Formula & System & Method & Remark & Result \\
\hline
reaction Ru(cyclo[CH2CHCHCHCHCH])* → Ru* + cyclo[CH2CHCHCHCHCH]* on Ru/Si-terminated CsCl-type RuSi(110) & - & r2SCAN+rVV10//rev-vdW-DF2 & this method puts whole depositions too far uphill & energy change of the surface reaction, each species adsorbed on its own 1.04 eV \\
model native oxide of Cu: Cu2O(100), bridging OH coverage 5.6 per nm² & reaction [C2H5O]* + Hf(NMe2)4 → NMe2* + [C2H5O]Hf(NMe2)3 (Hf(NMe2)4 = tetrakis(dimethylamido)hafnium) at a full inhibitor layer of ethanol (bound by EtOH + OH* → C2H5O* + H2O; 5.6 per nm²), 1.43 nm² cell & optB88-vdW//r2SCAN+rVV10 & not checked against measurements; in the adsorbed product the ligand only bridges to the surface & ΔE_rxn (separated reactants → adsorbed products) 1.14 eV \\
reaction Ru(chd)(CO)2* → Ru(CO)2* + chd* on Ru(0001) & chd: 1,3-cyclohexadiene & RPBE//rev-vdW-DF2 & this method puts whole depositions too far uphill & energy change of the surface reaction, each species adsorbed on its own 0.41 eV \\
the reaction N2H4* → 2 NH2* on Mo(321) & - & optB88-vdW//rev-vdW-DF2 & not checked against measurements & energy change of the surface reaction, each species adsorbed on its own -3.52 eV \\